DFT results

[HSEsol+SOC] TaCu2Zn3 (P4/mmm), (110) facet, 8.0 Å thick (remark: doubtful: it includes the strain energy of another functional's geometry): surface energy = 1.86 J m⁻²
[GGA-PBEsol] FeCo2Pt5Ni2 (P4/mmm), (110) facet, 7.6 Å thick: surface energy = 2.51 J m⁻²
[HSE06] Pd2PtGe2 (Cmc2_1), (100) facet, 7.6 Å thick (remark: doubtful: it includes the strain energy of another functional's geometry): surface energy = 1.20 J m⁻²
[HSE06] YMnGe (P4/nmm), (101) facet, 10.3 Å thick (remark: doubtful: it includes the strain energy of another functional's geometry): surface energy = 1.75 J m⁻²